compound & symmetry & method & result \\
\hline
Zn$_{8}$Sn$_{3}$GeO$_{16}$ & Cm & rigid-ion Morse (force field) & G$_{H}$ 49.89 GPa; Young's modulus (Voigt–Reuss–Hill average) 133.0 GPa; highest zone-center phonon frequency of the computed cell 858.2 1/cm; ν$_{H}$ 0.333; longitudinal sound velocity v$_{l}$ (polycrystalline) 5.537 km s⁻¹; v$_{t}$ (polycrystal) 2.771 km s⁻¹ \\
TaWRu & Amm2 & r2SCAN+SOC & average volume per atom 16 A^3/atom \\